Simulation summary

- Al1 As1 Cd1 Se1 (space group R3m, rhombohedral), biaxial ε_∥ = -2%, (0001) plane: DFT-r2SCAN volume per atom 25 Å^3/atom
- ordered HfSiTe0.5Se0.5 (space group P4mm, tetragonal): DFT-HSE06 (remark: doubtful: it includes the strain energy of another functional's geometry) formation energy -0.9 eV/atom
- In1 Sc2 Zr1 (space group Pmmm, orthorhombic): DFT-PBEsol mean carrier speed at the Fermi energy 2.324 10⁵ m/s, isotropic shear modulus μ (Hill approximation) 38.90 GPa, Young's modulus (Voigt–Reuss–Hill average) 99.19 GPa, orientationally averaged unscreened plasma frequency 2.981 eV, orientationally averaged ρλ figure of merit 16.70 10⁻¹⁶ Ω m², polycrystalline Poisson's ratio ν (Hill average) 0.275
- Cd4 Cu1 (space group I4/mmm, tetragonal): PET-OMat-S (machine-learned potential) isotropic shear modulus μ (Hill approximation) 6.56 GPa, Young's modulus (Voigt–Reuss–Hill average) 18.88 GPa, c11 67.68 GPa, c12 49.23 GPa, c13 43.40 GPa, c33 60.59 GPa
- ordered SnS0.25Se0.75 (space group R-3m, rhombohedral), uniaxial strain ∥ [1-100]: -3.6%: vdW-DF-C09 energy relative to the unstrained structure 6.082 meV atom⁻¹, axial stress under uniaxial loading (tensile positive) -1.925 GPa
- Br1 Cl2 K1 (space group P6_3/mmc, hexagonal): HISS theoretical minimum direct band gap 4.341 eV
- wolframite-type ScTaO4: r²SCAN+rVV10 theoretical minimum direct band gap 4.647 eV
- Mg6TeS5 (space group Cm): TASK (remark: doubtful) effective mass of electrons 0.43 m_e